NiGe$_2$ (space group C2/m, No. 12), uniaxially strained by +3% along [100] by r2SCAN+rVV10 → DOS within ~0.2 eV of E$_F$ 0.329 states/eV per atom
CuIn$_5$ (space group P4/mmm, No. 123), (100) plane strained biaxially by -4.5%, remaining dimensions unchanged by vdW-DF3-opt1 → DOS within ~0.2 eV of E$_F$ 0.428 states/eV per atom, strain energy 38.16 meV/atom, mean in-plane stress (negative in compression) -6.068 GPa
Sr2LaWO6 (space group C2/m), -0.5% biaxial strain in the (001) plane by AM05 → DOS within ~0.2 eV of E$_F$ 0.411 states/eV per atom
LaPd$_4$Al$_3$ (space group C2/m, No. 12), (0001)-plane biaxial strain: +1% by GGA-PBEsol (remark: doubtful: it relaxed to a cell whose proportions differ from the given one's by over 8%) → DOS within ~0.2 eV of E$_F$ 0.509 states/eV per atom, strain energy 2.278 meV/atom, mean in-plane stress (negative in compression) 2.227 GPa
Sn$_3$S$_4$Te$_2$ (space group P-3m1, No. 164) by HSE → DOS within ~0.2 eV of E$_F$ 0.177 states/eV per atom
LiFeP (space group P4/nmm, No. 129), pressurized to 1.5 GPa by r²SCAN → DOS within ~0.2 eV of E$_F$ 0.480 states/eV per atom
Zn$_6$N (space group P-31m, No. 162) by HSE → DOS within ~0.2 eV of E$_F$ 0.194 states/eV per atom
TiRuNiSi$_3$ (space group R3m, No. 160) by r²SCAN → DOS within ~0.2 eV of E$_F$ 0.416 states/eV per atom
Nb$_4$GaC$_2$ (space group R-3m, No. 166) by HSEsol → DOS within ~0.2 eV of E$_F$ 0.334 states/eV per atom
GdC2 (space group C2/m) by r2SCAN+SOC → DOS within ~0.2 eV of E$_F$ 0.092 states/eV per atom, maximum spin magnetic moment on a single atom 6.767 Bohr magnetons, largest single-atom μ$_{orb}$ (magnitude) 0.005 Bohr magnetons
UAsTe (space group P4/nmm, No. 129), (001)-plane biaxial strain: +3% by r²SCAN → DOS within ~0.2 eV of E$_F$ 1.159 states/eV per atom, spin polarisation near the Fermi level 84.17 %, maximum spin magnetic moment on a single atom 2.441 Bohr magnetons, strain energy 17.53 meV/atom, mean in-plane stress (negative in compression) 3.453 GPa; vs experimental value: unstrained UAsTe (I4/mmm): ordered moment = 1.29 μB (for U, neutron diffraction)
CoAu$_2$CuIn (space group P3m1, No. 156) by GGA-PBEsol → DOS within ~0.2 eV of E$_F$ 0.871 states/eV per atom, spin polarisation near the Fermi level -47.35 %, maximum spin magnetic moment on a single atom 1.129 Bohr magnetons